First-principles data

Crystal, Symmetry, Case, Method, Remark, Result
ordered In0.5Ga0.5As, -, "Ga primary knock-on atom (PKA), CuAu-ordered zinc blende, PKA bonded to 4 As, 144-atom supercell, 0 K, recoil ≈3° off [111], 5° from the nearest bond direction, impact parameter 0.2 Å to the As atom 2.5 Å ahead, single trajectory at E_PKA = 13.1 eV", RPBE on r²SCAN geometries, not checked against measurements, stored energy E_stored of the displacement damage after structural relaxation 3.15 eV
aluminum trifluoride (AlF3), -, "F primary knock-on atom (PKA), α-AlF3, 2 Al neighbours, 176-atom supercell at 0 K, PKA direction ≈3° from [10-10], 49° from the closest bond direction, impact parameter 0.3 Å with the F atom 5.0 Å ahead, single trajectory at E_PKA = 29.7 eV", PBEsol on r²SCAN geometries, not checked against measurements, stored energy E_stored of the displacement damage after structural relaxation 5.20 eV
antimony tritelluride (Sb2Te3), -, "Sb primary knock-on atom (PKA), tetradymite, 6 Te neighbours, 140 atoms, 0 K, r2SCAN+rVV10 lattice, kick ~3° from a bond line, directed toward the bonded atom, 3° off the nearest bond, θ = 54° from c, impact parameter 0.1 Å at the Te atom 3.0 Å downstream", r²SCAN molecular dynamics, not checked against measurements, stored energy E_stored of the relaxed displacement damage from a primary knock-on atom of 14.3 eV 3.24 eV
cubic indium monophosphide (InP), "F-43m, no. 216", "In primary knock-on atom (PKA), single 17.2 eV recoil along [-1 -0.72 0.65] in a 144-atom cell at 0 K, 4-fold P coordination, launched 11° from the vector to a bonded neighbour, initial line of flight passing 0.5 Å from the P atom 2.5 Å ahead", RPBE on r²SCAN geometries, not checked against measurements, stored energy E_stored of the displacement damage after structural relaxation 5.58 eV